DFT results

compound; symmetry; functional; result
Rh₂ZrSn; I4/mmm; r2SCAN; "field gradient Vzz (Sn) 4.18 ×10²¹ V/m²; field gradient's asymmetry (Sn) 0.00"
HfP₂O₆F₂; P3̄m1; r2SCAN+rVV10; "field gradient Vzz (Hf) 8.22 ×10²¹ V/m²; field gradient's asymmetry (Hf) 0.00; quadrupole coupling size (Hf) 670 MHz; highest NQR line (Hf) 143 MHz; field gradient Vzz (P) 5.35 ×10²¹ V/m²; field gradient's asymmetry (P) 0.00"
FeB12H12; P-1; r2SCAN+rVV10; "field gradient Vzz (Fe) 15.1 ×10²¹ V/m²; field gradient's asymmetry (Fe) 0.39"
Ba(PF6)2; P1; r2SCAN+rVV10; "field gradient Vzz (Ba) -3.40 ×10²¹ V/m²; field gradient's asymmetry (Ba) 0.50; quadrupole coupling size (Ba) 19.4 MHz; highest NQR line (Ba) 10.1 MHz"